Calculated properties

Q: What does DFT (PBEsol) give for the band of the umbrella of CH3 bonded to Si (3 modes per cell) at the reacting site before the step O-SiMe3* + ZnEt2 → O-ZnEt* + SiMe3Et (earlier: SiMe3(NMe2) binds at O-H and loses NMe2 as HNMe2) on α-cristobalite SiO2(101) slab bearing 4.9 single silanols (≡Si-OH) per square nanometer of surface (cell covering 1.6 square nanometres) (remark: not checked against measurements)?
A: The infrared intensity (per cell, field normal to the surface) is 19 km/mol.

Task: estimate the DD-RSH-CAM result for a titanium dopant on a bismuth site (Ti(Bi)) in rhombohedral bismuth telluride (remark: a charge may not be stable; this method missed its lab check).
Answer: highest stable charge 0.00 e and lowest stable charge -1 e

Task: estimate the r2SCAN on r2SCAN+rVV10 geometries result for reacted SiF4 (split into F3Si (on O) and F (on In)) on In2O3(111) (bixbyite, clean surface) (adsorbate coverage of 0.56 per nm²) (remark: other products may be lower).
Answer: shift of the vacuum level by the adsorbate (relative to the adsorbate-free surface) 0.29 eV

Q: What does r2SCAN+rVV10 give for an isolated slab with 6 metal-atom layers built from bulk P21/c HfO2 in the (111) orientation (bare film, 1 Hf replaced by La with 1 H at interstitial sites per 49 Å², dopants one cation layer below the surface) (remark: this method missed its lab check)?
A: The segregation energy from the film's middle (negative if favorable) is -1.037 eV per La.

Task: estimate the transition-state theory on PBEsol with r2SCAN+rVV10's prefactor result for Ga_1 on Cu(111) (remark: the same calculation in r2SCAN+rVV10 missed its lab check on barriers; only a scale, as the barrier is under 3 kT).
Answer: rate per path of hopping in the easiest direction (25 °C) 1.8e+11 s⁻¹, rate per path of hopping in the easiest direction (100 °C) 2.7e+11 s⁻¹, rate per path of hopping in the easiest direction (250 °C) 4.4e+11 s⁻¹ and rate per path of hopping in the easiest direction (400 °C) 5.7e+11 s⁻¹

Q: What does RPBE//rev-vdW-DF2 give for H2* → 2 H* on Si-terminated TaSi2(10-12) at 5.2 Cl nm⁻² precoverage (1.53 nm² of surface per periodic cell) (remark: not checked against measurements)?
A: The reaction energy (each species adsorbed separately) is -0.41 eV.

Task: estimate the harmonic transition-state theory on RPBE//rev-vdW-DF2 result for the surface reaction SiH2Cl2* → SiHCl2* + H* over PtSi(011), Si-terminated, axes b < a < c, with a preadsorbed Pt density of 17.7 per nm² (1.58 nm² of surface per periodic cell) (remark: an adsorbed state may be short-lived; it may split as it lands; the reactant is unbound in this method, so this means little).
Answer: log10 of the forward rate constant in s⁻¹ (200 °C) 11.9, log10 of the forward rate constant in s⁻¹ (300 °C) 12.0 and log10 of the forward rate constant in s⁻¹ (400 °C) 12.0

Task: estimate the rev-vdW-DF2 result for zinc at the coherent interface between copper (111) and bilayer hexagonal BN (areal solute density 1/0.66 nm⁻², commensurate 1:1 surface cells, θ = 0°, ε(BN) = 0.7%, 0.7%) (remark: not checked against measurements; an idealized interface, with no sites tried inside the BN).
Answer: segregation energy from a substitutional site in bulk Cu (negative if bound) (most stable site) -0.19 eV

Task: estimate the optB86b-vdW on r2SCAN geometries result for a bismuth dopant on a silicon site (Bi(Si)) in hexagonal Ti5Si3 (pentatitanium trisilicide) (P63/mcm) (chemical potentials bounded by the elemental phases or spontaneous vacancy formation, competing compounds not considered) (remark: not checked against measurements).
Answer: solution energy (Ti-rich, Bi from bulk Bi) 0.13 eV and solution energy (Si-rich, Bi from bulk Bi) 2.20 eV

Task: estimate the HSE06-D3(BJ)//r2SCAN+rVV10 with a CCSD(T) cluster correction result for the reaction NH2* + H2O2 → OOH* + NH3 (surface group's replacement) on β-Si3N4(0001) (NH2: 6.0/nm², NH: 6.0/nm²) (calculated in a cell of 1.50 square nanometers) (remark: not checked against measurements; a higher saddle may lie on the way; the saddle covers only part of the step).
Answer: activation barrier (from the adsorbed state) 1.62 eV, transition-state energy (relative to the separated reactants) 1.01 eV and reverse barrier (from the adsorbed products) 1.68 eV

Task: estimate the HSE06 on r2SCAN geometries result for iron on the silicon sublattice at the C-core 90° Shockley partial dislocation in cubic SiC (silicon carbide) (F-43m) (Burgers vector 1/6⟨112⟩, line along ⟨110⟩, glide plane (111), core structure: glide set, with the double-period reconstruction, one defect per 12.3 Å of line) (remark: the same calculation in r2SCAN missed its lab check in Si).
Answer: binding energy to the dislocation (positive if they attract, Fermi level 0.55 eV above the valence band) 1.39 eV and binding energy to the dislocation (positive if they attract, Fermi level 2.23 eV above the valence band) 0.74 eV

Task: estimate the RPBE on rescaled r2SCAN geometries result for an unsupported 0.89-nm-thick nanosheet with (0001) faces, made of hexagonal Re (rhenium) (P63/mmc) (4-atomic-layer film with current flowing along [11-20] at 300 K) (remark: not checked against measurements).
Answer: ballistic conductance per width 12.7 G₀/nm, ballistic conductance per cross-sectional area 1.09 ×10¹⁵ S/m², ratio to the bulk's ballistic conductance per area 0.993 and ratio to the bulk's conductivity (at the same constant relaxation time) 1.23

Task: estimate the r2SCAN meta-GGA result for a Ga atom (bonded to 4 O; 3.97 Å from the defect) at interstitial H (charge -1; as a hydroxyl; nearest metals Ga at 2.5 Å, Zn at 2.7 Å, In at 2.7 Å, Ga at 3.0 Å and In at 3.0 Å) in amorphous In-Ga-Zn oxide (In:Ga:Zn = 1:4:1) (remark: such values missed their lab check; a learned potential made the glass; it may ionize in a larger cell; metals trap two of the electrons, and in HSE06 such forms are almost never as stable as charge +1; includes a lasting rearrangement of the glass; the sign means little, as η is near 1).
Answer: quadrupole coupling C_Q of ⁷¹Ga 20.3 MHz and field-gradient asymmetry η 0.90

Q: What does r2SCAN molecular dynamics give for the recoil ejection of SiF from the surface of Si0.5Ge0.5(100)-(2×1) with one H on each dimer atom, then H replaced by F at 0.8 per nm² (single trajectory, E_recoil = 8.598 eV, SiF kicked collectively along the outward normal, 2 Si–Si + 1 Si–Ge bonds to the surface, Si depth 1.57 Å below the top atom, cell area 1.22 nm², 0 K)?
A: The gain in potential energy (at 8.8 fs) is 0.93 eV, the gain in potential energy (at 19.3 fs) is 2.92 eV, the gain in potential energy (at 29.8 fs) is 4.39 eV, the gain in potential energy (at 44.8 fs) is 5.30 eV, the gain in potential energy (at 59.8 fs) is 5.53 eV and the gain in potential energy (at 77.8 fs) is 6.00 eV.

Q: What does r2SCAN meta-GGA give for an O atom (bonded to 1 In and 2 Ga; 3.09 Å from the defect) at interstitial H (charge -1; as a hydroxyl; nearest metals Ga at 2.4 Å, Ga at 2.5 Å, Ga at 2.8 Å, In at 2.9 Å and In at 3.2 Å) in amorphous indium gallium oxide with an atomic In:Ga ratio of 1:2 (remark: not checked against measurements; a learned potential made the glass; metals trap two of the electrons, and in HSE06 such forms are almost never as stable as charge +1; includes a lasting rearrangement of the glass; without the cell's charged background, about 0.2 eV higher per unit of positive charge; with the core hole its sign may differ)?
A: The initial-state O 1s binding-energy shift (relative to its element's mean in the defect-free film) is -0.30 eV and the initial-state O 1s binding-energy shift (relative to the same atom without the defect) is -0.18 eV.

Task: estimate the rev-vdW-DF2 result for atomic I adsorbed on Al-terminated θ-CuAl2(001) precovered with 6.2 C2H5 per nm² (1.46 nm² of surface per periodic cell) (remark: the surface itself rearranges; the layer has a lower arrangement that the search missed).
Answer: net Bader charge on the adsorbate -0.60 e, work function change on adsorption 0.18 eV and highest harmonic wavenumber of the adsorbate 103 cm-1

Task: estimate the r2SCAN meta-GGA result for an extra cobalt atom in amorphous SiOₓ where x = 1.75 (averaged over the lowest-energy site in each cell) (remark: not checked against measurements; the glass is a bond-switching model).
Answer: transition level above valence band (+2/+1) 0.43 eV, transition level above valence band (+1/0) 2.27 eV and transition level above valence band (0/-1) 3.38 eV

Q: What does DD-RSH-CAM + a hydrogenic model with r2SCAN's band mass give for a phosphorus dopant on a sulfur site (P(S)) in galena (lead(II) sulfide) (Fm-3m) (remark: spin-orbit coupling matters here, and is left out; this method missed its lab check)?
A: The transition level above valence band (0/-1) is 0.00 eV and the transition level below conduction band (0/-1) is 0.59 eV.

Q: What does transition-state theory on ωB97M-V//r2SCAN+rVV10 give for the reaction O-H* + SiH2Cl2 → O-SiH2Cl* + HCl (first ligand exchange) on wurtzite ZnO(10-10), hydroxylated with 3.0 nm⁻² terminal OH, 3.0 nm⁻² bridging OH and 3.0 nm⁻² H2O (cell cross-section 1.34 nm² parallel to the surface) (remark: r2SCAN+rVV10 missed its lab check on barriers; a higher saddle may lie on the way)?
A: The log10 of the rate of crossing the barrier in s⁻¹ (from the gas at 1 Torr, per free site, 200 °C) is 2.8, the log10 of the rate of crossing the barrier in s⁻¹ (from the gas at 1 Torr, per free site, 300 °C) is 2.5, the log10 of the rate of crossing the barrier in s⁻¹ (from the gas at 1 Torr, per free site, 400 °C) is 2.4, the log10 of the rate constant of crossing the barrier in s⁻¹ (from the adsorbed state, 100 °C) is 1.7, the log10 of the rate constant of crossing the barrier in s⁻¹ (from the adsorbed state, 200 °C) is 4.1 and the log10 of the rate constant of crossing the barrier in s⁻¹ (from the adsorbed state, 300 °C) is 5.7.

Task: estimate the G0W0@ωB97X-D3(BJ)//ωB97X-D3(BJ) result for gaseous Si(SiCl3)Cl2 (name: dichloro(trichlorosilyl)silicon) (remark: not checked against measurements).
Answer: binding energy of occupied level 1 (counted from the highest, with levels of like energy grouped) 8.9 eV, binding energy of occupied level 2 (counted from the highest, with levels of like energy grouped) 11.1 eV, binding energy of occupied level 3 (counted from the highest, with levels of like energy grouped) 11.5 eV, binding energy of occupied level 4 (counted from the highest, with levels of like energy grouped) 12.1 eV, binding energy of occupied level 5 (counted from the highest, with levels of like energy grouped) 12.4 eV and binding energy of occupied level 6 (counted from the highest, with levels of like energy grouped) 12.7 eV

Task: estimate the DD-RSH-CAM result for a carbon dopant on a tungsten site (C(W)) in tungstenite (tungsten disulfide) (P63/mmc) (remark: this charge state isn't settled).
Answer: distance from the C atom to its nearest neighbour, S (charge -4) 1.74 Å and displacement of the C atom from the lattice site (charge -4) 1.19 Å

Task: estimate the PBEsol on r2SCAN geometries result for a rhodium dopant on a carbon site (Rh(C)) in orthorhombic Mo2C (dimolybdenum carbide) (Pbcn) (chemical potentials bounded by the elemental phases or spontaneous vacancy formation, competing compounds not considered) (remark: not checked against measurements).
Answer: solution energy (Mo-rich, Rh from bulk Rh) 4.47 eV and solution energy (C-rich, Rh from bulk Rh) 5.08 eV

Task: estimate the HSE06 hybrid DFT result for the nitrogen–indium complex (N(O)–In(Hf)) in baddeleyite-type hafnia (charge -1, spin 1/2, on the O site with 3 Hf at a mean 2.08 Å, about C1 symmetry, nucleus: Hf with 6 O at 2.04 to 2.25 Å and 1 N at 2.16 Å, 2.16 Å from the atom with the most spin) (remark: this charge is never the stable one; the isotropic part lacks core polarization).
Answer: isotropic ¹⁷⁷Hf hyperfine coupling a -23.2 MHz and axial ¹⁷⁷Hf hyperfine coupling b (A∥ = a + 2b) -0.63 MHz

Q: What does r2SCAN on HSE06 geometries give for a tungsten dopant on a hafnium site (W(Hf)) in ordered Hf0.5Zr0.5O2 (Pc) (polar orthorhombic phase, Hf and Zr in alternate (001) planes, charge -2, spin 1, about C1 symmetry, nucleus: Zr with 7 O at 2.04 to 2.27 Å, 3.42 Å from the atom with the most spin) (remark: hardly checked against measurements for such a metal; this charge is never the stable one; the isotropic part lacks core polarization; in a test radical the isotropic part was over 25% off the all-electron value)?
A: The axial ⁹¹Zr hyperfine coupling b (A∥ = a + 2b) is 0.45 MHz.